Formula & Space group & Case & Theory & Remark & Result \\
\hline
K1 La1 O6 Ti2 & No. 123 & neutral vacant K site (Va_K), 40-atom supercell, referenced to the pure elements & vdW-DF & doubtful: it includes the strain energy of another functional's geometry & E_f 4.1 eV \\
Ga2 Sr1 & No. 191 & neutral vacant Ga site (Va_Ga), simulation box of 24 atoms & rev-vdW-DF2 & - & density of states N(E) averaged over approximately EF ± 0.4 eV 0.468 states/eV per atom \\
Fe2 Ni1 & No. 67 & (110) face, d_slab = 3.5 Å & DFT-PBEsol & - & theoretical energy band gap 0.0 eV \\
ZrCl4 & P-1 & S substituting for Cl (2-fold site), 1 in 24 & PBE+D3(BJ) & - & net spin magnetisation per cell 1.002 μ_B; maximum spin magnetic moment on a single atom 0.482 μ_B \\
C & No. 166 & ultrathin sheet, 3 layers thick & rev-vdW-DF2 & doubtful: the k-mesh, or the interpolation on it, may be too coarse & energy of cleavage 0.4 J/m2 \\
B2 S2 Te1 & No. 109 & - & DFT-PBE & - & lattice constant a 6.252 Å; c-axis lattice parameter 8.734 Å \\
CoRuCu2Al8 & I4/mmm & - & PW91 & doubtful: it includes the strain energy of another functional's geometry & alloy formation enthalpy from the P4/mmm parent compounds RuCuAl4 and CoCuAl4 4.764 meV atom⁻¹ \\
Be1 Co2 O3 & No. 44 & neutral vacant Be site (Va_Be), simulation box of 30 atoms & DFT-PBE & - & average outward relaxation of the first-neighbor shell around the defect 0.325 Å; largest host-atom relaxation distance 0.361 Å \\
CoAgSn2 & Pmn21 & (100) surface, 7.8 Å film & DFT-PBEsol & - & workfunction 4.1 eV \\
S8 Sn3 Ti1 & No. 166 & - & DFT-HSE06 & - & theoretical largest energy gap near the Fermi level 1.397 eV; theoretical occupied-unoccupied gap 1.397 eV \\
Cs1 F6 K1 Si1 & No. 216 & (110) face, d_slab = 12.1 Å & DFT (LDA) & doubtful: it includes the strain energy of another functional's geometry & γ_surf 0.2 J/m2 \\
Bi3 Cu4 S8 Sb1 & No. 6 & - & DFT-r2SCAN & - & mean atomic volume 22 Å3/atom \\